| Crystal | Functional | Remark | Result |
|---|---|---|---|
| Σ51 (772)[1-10] symmetric tilt grain boundary in bcc Mo | r²SCAN | this method missed its lab check | σ_GB (grain boundary energy) 2.039 J/m^2; ΔV/A 0.26 Å |
| asymmetric 54.0° grain boundary (-2 -11 8)/(-4 -1 2) (Σ63) in fluorite CoSi2 | RPBE | not checked against measurements; may depend on the cell's size | grain boundary formation energy 1.1 J/m^2 |
| Σ99 (771)[1-10] symmetric tilt grain boundary in diamond-cubic Ge | GGA-PBEsol | not checked against measurements; a lower structure may exist; may depend on the cell's size | σ_GB (grain boundary energy) 0.361 J/m^2 |
| (2̄21) twin interface in monoclinic HfO₂ | HSE | not checked against measurements; may depend on the cell's size | σ_GB (grain boundary energy) 1.216 J/m^2 |
| 67° asymmetrical (4̄ 7 1̄)//(1 6̄ 13) boundary in C11b-structured MoSi₂ | r²SCAN | not checked against measurements | grain boundary formation energy 2.18 J/m^2 |
| Σ7 (111) twist grain boundary in fcc Rh | r²SCAN | this method missed its lab check | grain boundary formation energy 0.679 J/m^2; ΔV/A 0.10 Å |
| hcp Ru (224̄3)[11̄00] symmetric tilt boundary | r²SCAN | this method missed its lab check | grain boundary formation energy 2.12 J/m^2; ΔV/A 0.30 Å |
| Σ61 (954)[-111] symmetric tilt grain boundary in bcc W | GGA-PBEsol | the same calculation in r2SCAN missed its lab check | σ_GB (grain boundary energy) 1.840 J/m^2 |